PET-OMat-S (machine-learned potential) run on RhMnS4 (rhodium manganese sulfide) [#14] finished: shear modulus (Hill average) = 124.4 GPa, Young's modulus (Hill average) = 295.4 GPa, Poisson's ratio (Hill average) = 0.187, longitudinal speed of sound in a polycrystal = 7.646 km/s, transverse speed of sound in a polycrystal = 4.744 km/s, elastic Debye temperature = 641.2 K